DFT results

* Si vacancy near the interface of SiO2 on 4H-SiC(11-20), 6.8 Å into the 4H-SiC from interface 2, at a site bonded to 4 C: DFT-r2SCAN (remark: one site in one model; one charge is only metastable; the same calculation in HSE06 missed its lab check) -3/-4 trap level above the valence band edge of 4H-SiC 2.85 eV
* free-standing Hf₀.₅Zr₀.₅O₂ slab (parent phase: monoclinic P21/c, orientation: (001), cation layers: 6), Hf and Zr in alternate planes, at -3% biaxial strain, bare: r²SCAN+rVV10 (remark: not checked against measurements) avg. O bond length (O CN = 2, lower-E_vac side) 2.01 Å, average QTAIM atomic charge of O coordinated to 2 cations at the surface with the lower vacuum level -1.27 e, avg. O bond length (O CN = 3, lower-E_vac side) 2.06 Å, average QTAIM atomic charge of O coordinated to 3 cations at the surface with the lower vacuum level -1.28 e, avg. O bond length (O CN = 4, lower-E_vac side) 2.22 Å, average QTAIM atomic charge of O coordinated to 4 cations at the surface with the lower vacuum level -1.35 e